r2SCAN+rVV10 predicts that LaSnOSe2 (P4/nmm) has an optical dielectric constant (real part, 633 nm) of 4.6 and an ε2 at 633 nm of 3.4.
r2SCAN+rVV10 predicts that Y6As2PTe3 (C2/m) has an optical dielectric constant (real part, 633 nm) of 5.8 and an ε2 at 633 nm of 4.5.
r2SCAN+rVV10 predicts that Mo2TeSe3 (Pm) has an optical dielectric constant (real part, 633 nm) of 12 and an ε2 at 633 nm of 7.7.
r²SCAN gives ZrCu4Zn4 (I4/mmm) an optical dielectric constant (real part, 633 nm) of -4.4 and an ε2 at 633 nm of 25.
r²SCAN predicts that Ca3Ni2Zn2P4 (P-3m1) has an optical dielectric constant (real part, 633 nm) of 6.0 and an ε2 at 633 nm of 4.0.
r²SCAN predicts that Chevrel phase LuMo6S8 has an optical dielectric constant (real part, 633 nm) of 23 and an ε2 at 633 nm of 13.
r²SCAN gives Sr2RhIr (Amm2) an optical dielectric constant (real part, 633 nm) of 9.4 and an ε2 at 633 nm of 17.
r²SCAN gives Ta3Rh4Cu (Pmma) an optical dielectric constant (real part, 633 nm) of 2.8 and an ε2 at 633 nm of 28.
r²SCAN gives ScHf2Al2 (P4/mbm) an optical dielectric constant (real part, 633 nm) of -0.14 and an ε2 at 633 nm of 12.
r²SCAN predicts that ScCuAl (P-62m) has an optical dielectric constant (real part, 633 nm) of -1.8 and an ε2 at 633 nm of 18.
r²SCAN predicts that TiSn (Pnma) has an optical dielectric constant (real part, 633 nm) of 1.3 and an ε2 at 633 nm of 14.
r²SCAN gives Mg4Ni5Sb4 (R3m) an optical dielectric constant (real part, 633 nm) of 3.6 and an ε2 at 633 nm of 6.7.
r²SCAN gives MgZr2Rh5B2 (P4/mbm) an optical dielectric constant (real part, 633 nm) of -0.05 and an ε2 at 633 nm of 22.
r2SCAN+rVV10 predicts that Ag2HgSnSe4 (Pmn21) has an optical dielectric constant (real part, 633 nm) of 9.1 and an ε2 at 633 nm of 3.7.
r²SCAN gives Sr2Au2Zn3 (C2/m) an optical dielectric constant (real part, 633 nm) of -9.4 and an ε2 at 633 nm of 15.
r²SCAN predicts that Sr2AuGa7 (P4mm) has an optical dielectric constant (real part, 633 nm) of -3.1 and an ε2 at 633 nm of 24.